Computed values

IrPdCuGa [F-43m, #216] (under biaxial strain of +2% in the (001) plane, other dimensions fixed) was studied in hybrid DFT (HSE06), where its computed band gap Eg equals 0.00 eV.